{"compound": "Rb2KF6", "space_group": "Pm", "method": "DFT (r2SCAN)", "DOS effective mass m_d* of the conduction band [m0]": 5.6, "effective conduction band density of states (300 K) [cm^-3]": 3.3e+20, "energy offset of the next same-spin conduction band [eV]": 0.37, "energy of the opposite-spin conduction band minimum above the CBM [eV]": 0.34, "hole effective mass [m0]": 8.0, "valence band DOS mass [m0]": 21}
{"compound": "zinc acetate dihydrate", "space_group": "C2/c", "method": "r²SCAN+rVV10", "DOS effective mass m_d* of the conduction band [m0]": 7.7, "effective conduction band density of states (300 K) [cm^-3]": 5.4e+20, "ΔE to next CB [eV]": 0.00, "hole effective mass [m0]": 16, "valence band DOS mass [m0]": 23, "effective density of states at the valence band edge at 300 K [cm^-3]": 2.7e+21}